r2SCAN ΔSCF on r2SCAN+rVV10 geometries gives a C atom (in C2H7NSi; bonded to 3 H and N; one of 2 alike) of the adsorbed product of the step O-H* + O-SiH(NMe2)2* → (O)2SiH(NMe2)* + HNMe2 (earlier: SiH(NMe2)3 binds at O-H and loses NMe2 as HNMe2) on a-SiO2 (4.1 OH/nm²) (coverage 0.69 per nm²) (remark: its lab check passed, but had no case like this; one small patch, and a learned potential made the glass; the surface is metastable, as it has a lower form; the product may have lower forms) a C 1s core ionization energy (relative to the vacuum level of the surface with no adsorbate, calibrated using one experimental peak) of 291.43 eV.

r2SCAN+rVV10 predicts that Sc,Ta-codoped polar orthorhombic ZrO2 (Pca2₁) with 12.5% Sc and 12.5% Ta on the cation sites (stress-free, one quasi-random Zr24Sc4Ta4O64 cell, uniform polarization reversal with the polar and spacer layers swapping roles) (remark: this method missed its lab check; another path to the same state is lower; real films switch at far lower fields) has an intrinsic coercive field from the maximum slope of the switching path, forward of 12.9 MV/cm and an intrinsic coercive field for backward switching, from the steepest slope of the energy path of 13.3 MV/cm.